Computed values

Within r2SCAN, CuPdScSi2 in I-4m2 is found to have an elastic stiffness C11 of 198 GPa, an elastic stiffness C12 of 91.0 GPa, an elastic stiffness C13 of 115 GPa, an elastic stiffness C33 of 246 GPa, an elastic stiffness C44 of 66.3 GPa and an elastic stiffness C66 of 60.9 GPa.
Within r2SCAN, PtS2V in P63/mmc is found to have an elastic stiffness C11 of 196 GPa, an elastic stiffness C12 of 73.1 GPa, an elastic stiffness C13 of 78.2 GPa, an elastic stiffness C33 of 583 GPa and an elastic stiffness C44 of 57.0 GPa.
La4SeSiTe2 in P2/m was studied in r²SCAN+rVV10, where its elastic stiffness C46 equals 22.5 GPa.
Within r2SCAN, Cu2AsPO7 in Cm is found to have an elastic stiffness C46 of 16.1 GPa.
Ba2F6Zn in I4/mmm was studied in r2SCAN, where its elastic stiffness C11 equals 128 GPa, its elastic stiffness C12 equals 33.7 GPa, its elastic stiffness C13 equals 52.1 GPa, its elastic stiffness C33 equals 81.4 GPa, its elastic stiffness C44 equals 33.9 GPa and its elastic stiffness C66 equals 25.5 GPa.
Pd3Rb2S4 in Fmmm was studied in r2SCAN, where its elastic stiffness C11 equals 58.6 GPa, its elastic stiffness C12 equals 33.7 GPa, its elastic stiffness C13 equals 11.6 GPa, its elastic stiffness C22 equals 63.3 GPa, its elastic stiffness C23 equals 14.5 GPa and its elastic stiffness C33 equals 27.3 GPa.
Within r2SCAN, GaGe3Rh4Y2 in P-4m2 is found to have an elastic stiffness C11 of 188 GPa, an elastic stiffness C12 of 127 GPa, an elastic stiffness C13 of 134 GPa, an elastic stiffness C33 of 195 GPa, an elastic stiffness C44 of 41.6 GPa and an elastic stiffness C66 of 48.6 GPa.
Sc5MnIr6 in Immm was studied in r2SCAN, where its elastic stiffness C11 equals 300 GPa, its elastic stiffness C12 equals 139 GPa, its elastic stiffness C13 equals 110 GPa, its elastic stiffness C22 equals 271 GPa, its elastic stiffness C23 equals 138 GPa and its elastic stiffness C33 equals 300 GPa.
Within r²SCAN+rVV10, Ba3I2P3 in Pnma is found to have an elastic stiffness C44 of 16.4 GPa, an elastic stiffness C55 of 13.8 GPa and an elastic stiffness C66 of 23.6 GPa.
FeIr9W2 in P4/mmm was studied in r2SCAN, where its elastic stiffness C11 equals 579 GPa, its elastic stiffness C12 equals 233 GPa, its elastic stiffness C13 equals 230 GPa, its elastic stiffness C33 equals 559 GPa, its elastic stiffness C44 equals 247 GPa and its elastic stiffness C66 equals 275 GPa.
Ruddlesden–Popper K2O7SrTa2 was studied in r2SCAN, where its elastic stiffness C11 equals 309 GPa, its elastic stiffness C12 equals 55.5 GPa, its elastic stiffness C13 equals 46.7 GPa, its elastic stiffness C33 equals 145 GPa, its elastic stiffness C44 equals 32.5 GPa and its elastic stiffness C66 equals 81.3 GPa.
Within r2SCAN, Mg6NSn2 in Fm-3m is found to have an elastic stiffness C11 of 90.0 GPa, an elastic stiffness C12 of 43.0 GPa and an elastic stiffness C44 of 41.3 GPa.
Within r²SCAN+U, Sr2MnScO6 in Fm-3m is found to have an elastic stiffness C11 of 324 GPa, an elastic stiffness C12 of 82.0 GPa and an elastic stiffness C44 of 81.1 GPa.